| Crystal | Case | Method | Remark | Harmonic wavenumber (intensity-weighted mean) [cm-1] |
|---|---|---|---|---|
| H-terminated Si0.5Ge0.5(100)-(2×1) (one H per dimer atom) | band of the bend of GeH bonded to three Si (2 modes per cell) at the reacting site before the step Si-H* + Hf(NEtMe)4 → Si-Hf(NEtMe)3* + HNEtMe, 1.2 nm² cell | rev-vdW-DF2 | one random arrangement of the alloy | 541 |